Calculated properties

compound  space group  case  theory  remark  result
PbBi2Te2Se2  P2/m  +1.5% uniaxial strain along [100]  rev-vdW-DF2  -  theoretical smallest direct gap 0.266 eV
chalcopyrite MgGeP₂  -  -  MGGAC  -  hole mass (harmonic mean over directions) 0.372 m_e; median energy of the optical transitions 5.423 eV
trigonal NbWS₂Se₂  P3̄m1  -  rVV10  without LO-TO splitting  highest zone-center phonon 386 cm-1
Pb2MgZnTe4  Pm  -  MS2  -  hole mass (harmonic mean over directions) 0.495 m_e